DFT results

GeSi2O6 (C222), +2% uniaxial strain along [010] by PBE0@PBE => calculated bandgap energy 7.28 eV
N3 Nb1 Ti2 (P-3m1, no. 164) by DFT-PBEsol => volume per atom 9.7 Å^3/atom
N3 Nb2 Ta1 (C2/m, no. 12), pressure: 10 GPa by DFT-PBEsol => volume per atom 10.2 Å^3/atom
Br4 Sn1 Sr1 (P4/nmm, no. 129), pressure: 2 GPa by PBE0@PBE => calculated bandgap energy 3.95 eV